In3Al3P4Sb2 (space group P1), neutral Sb interstitial, 48-atom cell by hybrid DFT (HSE06) -> calculated widest gap near the Fermi level 0.482 eV, calculated gap between filled and empty levels 0.482 eV, net spin moment of the cell 1 μB, largest spin moment on one atom 0.201 μB
ScZrN2 (space group R-3m, no. 166), arsenic at the nitrogen position (AsN), 1-in-14 replacement by r2SCAN+D3(BJ)-ATM -> substitution energy 4.60 eV
TaNbAl2F10 (space group C2/m, no. 12) by DFT (r2SCAN) (remark: doubtful: the cells may differ in a second way, such as a distortion that only some of them made, so their differences needn't come from the stated change) -> density of states within about 0.4 eV of the Fermi level 0.834 states/eV per atom
calcite-type YbBO3, silicon at the boron position (SiB), 1-in-8 replacement by TPSS (remark: doubtful: it includes the strain energy of another functional's geometry) -> substitution energy 1.85 eV
Zr2TaSe5Te (space group P1, no. 1), neutral tantalum vacancy (VTa), 36-atom supercell, elemental reference states by r2SCAN+rVV10 (remark: doubtful: it includes the strain energy of another functional's geometry) -> formation energy 2.83 eV
Ag2SnS2Te (space group Cmc21), (100) surface, 18.4 Å film by HISS -> ionization energy 6.12 eV
YGeS (space group I4/mmm, no. 139), (100) face, 5.6 Å thick film by DFT (r2SCAN) (remark: doubtful) -> density of states within about 0.2 eV of the Fermi level 0.356 states/eV per atom
2H delafossite CuAlO2, (10-10) face, 9.9 Å thick film by DFT-PBEsol -> electron affinity 3.41 eV
Zn2Si2As3P (space group C2) by DFT-PBEsol -> elastic Debye temperature 391.1 K
ZrRu2Si2 (space group I4/mmm) by MACE-MPA-0 (machine-learned potential) -> volume 15.8 Å³ per atom
Sr2Pb4TeSe5 (space group C2/m) by DFT (LDA) -> calculated band gap 0.88 eV
ScCuSnS3 (space group Cmc21), (110) surface, 7.2 Å film by HSE12 -> ionization energy 5.72 eV